- Ru(acac)3 adsorbate on the (101̄5) face of Ru bearing an adlayer of 10.6 boron atoms per square nanometer, 1.69 nm² cell, acac: acetylacetonate: RPBE//rev-vdW-DF2 (remark: the same calculation in rev-vdW-DF2 missed its lab check on clean surfaces; the surface itself rearranges; the program warned about an electronic state; the search may have missed a lower arrangement of the layer) adsorption energy ΔE_ads (exothermic negative) -0.11 eV
- Rh(EtCp)(cod) adsorbed on Rh(111) precovered with 10.2 H per nm², 1.57 nm² cell, cod: 1,5-cyclooctadiene: RPBE//rev-vdW-DF2 (remark: the same calculation in rev-vdW-DF2 missed its lab check on clean surfaces) adsorption energy ΔE_ads (exothermic negative) 0.51 eV, ΔE_ads relative to the clean surface (positive = weaker adsorption) 0.14 eV
- NO(ads) on CO-precovered Mo(110) with a CO areal density of 10.7 × 10^14 cm⁻², periodic surface cell of 1.12 square nanometres: r2SCAN+rVV10//rev-vdW-DF2 (remark: the same calculation in rev-vdW-DF2 missed its lab check on clean surfaces) adsorption energy ΔE_ads (exothermic negative) -2.86 eV, ΔE_ads relative to the clean surface (positive = weaker adsorption) 1.11 eV